Simulation summary

| crystal | symmetry | functional | result |
|---|---|---|---|
| rhombohedral Co3Fe4 | #166 | r2SCAN | mean interband ε2 from 800 to 2500 nm 19 |
| tetragonal Sn2AlPt7 | #139 | r2SCAN | resistivity times mean free path along worst axis 17.2 ×10⁻¹⁶ Ω m² |
| triclinic Ga2ZnSe2S2 | #1 | r2SCAN | elastic constant (C11) 69.2 GPa; elastic constant (C12) 33.0 GPa; elastic constant (C13) 37.2 GPa; elastic constant (C22) 70.9 GPa; elastic constant (C23) 37.5 GPa; elastic constant (C33) 76.5 GPa |
| YScRh | P21/m | r2SCAN | permittivity at 633 nm (ε1) -1.8; permittivity at 633 nm (ε2) 14 |